DFT results

At the DFT (r2SCAN) level, Nb2HgZn2Al2Si2 in I4/mmm shows a volumetric mass density of 7.11 g/cm^3, an energy above the lowest-energy combination of other phases of 306 meV atom⁻¹, a cohesive energy of 3.70 eV atom⁻¹ and a N(E_F) of 0.39 per eV per atom.

According to DFT (r2SCAN), Th2ReOs7B8 in P1 has a G of 126 GPa and a Young's modulus E of 330 GPa.

According to r2SCAN+rVV10, Mn2Au3Sb3 in C2/m has a V/N of 21 Å³/atom.

According to DFT (r2SCAN), TiCo2Be in R-3m (remark: the magnetic order is undecided) has a net magnetic moment μ of 0.5 μB per atom.